MGGAC predicts that a neutral C interstitial in Ti4CuSe8 in I-4m2 (26-atom cell) has an electronic density of states near the Fermi level (within about 0.4 eV) of 0.205 states/eV per atom. PBEsol predicts that a Pb<sub>2</sub>TaRuO<sub>6</sub>(11-20) slab in R-3, rhombohedral (d<sub>slab</sub> = 5.6 Å) has a magnetic moment per atom of 0.10 μB/atom. DD-r2SCANH gives the point defect As<sub>Sc</sub> in thortveitite-type scandium disilicate (1/8 substitution) a calculated widest DOS gap near the Fermi level E<sub>F</sub> of 6.727 eV and a calculated highest occupied to lowest unoccupied eigenvalue gap of 6.727 eV. LDA predicts that the point defect Pd<sub>In</sub> in indium niobate in P2/c, monoclinic (1/4 substitution) has a cell spin magnetic moment of 1 μB and a largest on-site spin moment of 0.479 μB.